DFT results

Task: estimate the r²SCAN+D4 result for AlGeTe in R-3m.
Answer: magnetic moment per atom 0.00 μ_B/atom

Task: estimate the DFT (r2SCAN) result for CrB4 in Pnnm.
Answer: magnetic moment per atom 0.00 μ_B/atom

Task: estimate the DFT (r2SCAN) result for Y7Co6Al5 in C2/m.
Answer: magnetic moment per atom 0.00 μ_B/atom

Task: estimate the r²SCAN+U result for Bi2Mg8O11 in P-1.
Answer: magnetic moment per atom 0.00 μ_B/atom

Q: What does r²SCAN+rVV10 give for Cs2Ir2P2Cl in I4/mmm?
A: The magnetic moment per atom is 0.00 μ_B/atom.

Q: What does DFT-PBEsol give for Ni4Zn2AlGe in P4/mmm?
A: The magnetic moment per atom is 0.00 μ_B/atom.

Task: estimate the hybrid DFT (HSE06) result for Mn3(AsO4)2 in P4_332.
Answer: magnetic moment per atom 0.00 μ_B/atom

Task: estimate the r²SCAN+D4 result for LaHgSb in Cmcm.
Answer: magnetic moment per atom 0.00 μ_B/atom

Q: What does r²SCAN+U give for Ba16Cu7ThHfTe7O48 in P4/mmm?
A: The magnetic moment per atom is 0.00 μ_B/atom.

Task: estimate the DFT (r2SCAN) result for LaNiAsO in P4/nmm.
Answer: magnetic moment per atom 0.00 μ_B/atom

Q: What does DFT (r2SCAN) give for Mo2OsIrN in Pmma?
A: The magnetic moment per atom is 0.00 μ_B/atom.

Q: What does r²SCAN+rVV10 give for CsNi27Sn9Te18 in P-6m2?
A: The magnetic moment per atom is 0.00 μ_B/atom.

Q: What does DFT (r2SCAN) give for La2LuZr4S10 in Cmcm?
A: The magnetic moment per atom is 0.00 μ_B/atom.

Q: What does r²SCAN+rVV10 give for CsAsS2 in C2/m?
A: The magnetic moment per atom is 0.00 μ_B/atom.

Q: What does r²SCAN+rVV10 give for Hf15N16 in R-3m?
A: The magnetic moment per atom is 0.00 μ_B/atom.

Q: What does hybrid DFT (HSE06) give for Li3NbO4 in I-42m?
A: The magnetic moment per atom is 0.00 μ_B/atom.